compound & symmetry & method & formation energy [eV/atom] \\
\hline
SrS$_{2}$ & Immm & PBEsol & -1.41 \\